First-principles data

ScGeSe (P4/nmm, No. 129), neutral vacancy on the germanium sublattice, 24-atom cell, chemical potentials of the pure elements
functional: GGA-PBEsol
remark: doubtful
formation energy E_f: 1.01 eV

t-HfO2
functional: optB86b-vdW+U+SOC
computed maximum gap around the Fermi energy: 4.620 eV
computed gap between the highest occupied and lowest unoccupied levels: 4.620 eV
observed: HfO2 (phase not stated): band gap 6.0 eV (gate dielectric)

CoCu3Sn6 (P21/c), (001) surface, 18.2 Å film
functional: HSE06
DOS within ~0.2 eV of EF: 0.353 states/eV per atom

Zn4PdCa2Si3 (P-4m2, No. 115), nickel incorporated on the zinc sublattice (site 3 of 3), substituted fraction x = 1/12
functional: r²SCAN
DOS within ~0.4 eV of EF: 0.339 states/eV per atom

RhCaSb2(100) surface (P4/nmm, No. 129), slab thickness = 6.5 Å
functional: HSE06
work function Φ: 4.21 eV

Zn2Rh4HfMg (P4/mmm, No. 123), neutral vacancy on the magnesium sublattice, calculated in a cell of 32 atoms
functional: r²SCAN
DOS within ~0.4 eV of EF: 0.467 states/eV per atom

TlSbTeO6 (P312), (11-20) surface, 7.9 Å film
functional: r²SCAN+SOC
remark: doubtful: it includes the strain energy of another functional's geometry
specific surface energy: 0.88 J/m^2

Al3PAs2 (C2/m, No. 12)
functional: r²SCAN
B0: 96 GPa

Sc4GeO8 (C2/m, No. 12)
functional: GGA-PBEsol
remark: without LO-TO splitting
ω_max(Γ): 700 cm⁻¹

BaSr2Ca4 (P3m1), neutral Ba-on-Ca antisite (next to 3 Ba, 6 Ca and 3 Sr), 28-atom cell
functional: GGA-PBEsol
DOS within ~0.4 eV of EF: 1.414 states/eV per atom

BaO3(010) surface (Aea2, No. 41), slab thickness = 3.6 Å
functional: r²SCAN+D3(BJ)
computed band gap Eg: 3.37 eV

Si4C (C2/m, No. 12), neutral vacancy on the silicon sublattice (site 3 of 4), calculated in a cell of 30 atoms
functional: HSE06
DOS within ~0.4 eV of EF: 0.127 states/eV per atom